## SnZnSe2 (P4/mmm)
DFT (PBEsol) results
computed bandgap energy: 0.00 eV

## Cd3Be2SSe4 (R3m)
DFT (r2SCAN) results
hole eff. mass (directional harmonic avg.): 0.426 m₀

## LaNiO3 (R-3c), +2.4% uniaxial strain along [1-100], other dimensions held
DFT (r2SCAN) results
D(E) averaged from about 0.2 eV below to about 0.2 eV above E_F: 0.312 states/eV per atom
strain energy per atom: 5.308 meV atom⁻¹
applied uniaxial stress (σ > 0 for tension): 6.396 GPa

## Mn2Co3NiAu2N (Fmm2), -0.75% biaxial strain in the (001) plane
DFT (r2SCAN) results
net magnetic moment μ: 1.42 μB/atom

## Ni4In3Sn3Sb2 (R3m)
DFT (r2SCAN) results
E_f: -0.16 eV per atom

## fcc Ir (Fm-3m), +3% biaxial strain in the (110) plane
hybrid DFT (HSE06) results
D(E) averaged from about 0.2 eV below to about 0.2 eV above E_F: 0.704 states/eV per atom
mean carrier speed at the Fermi energy: 9.745 10⁵ m/s

## Be3CdHg3S7 (R3m)
PET-OMAD-S (machine-learned potential) results
G_VRH: 24.20 GPa
Hill-averaged Young's modulus: 64.70 GPa
C11: 87.10 GPa
C12: 42.92 GPa
C13: 49.81 GPa
C33: 162.9 GPa

## Au6Al (R-3), at p = 20 GPa
DFT (PBEsol) results
average volume per atom: 15.5 Å^3/atom